DFT results

Within r2SCAN meta-GGA, Sr2Ni3IrSn4 in P-4m2, no. 115 is found to have a bulk modulus K of 88 GPa.
Within r2SCAN meta-GGA, NiAs-type platinum monobismuthide is found to have a bulk modulus K of 119 GPa.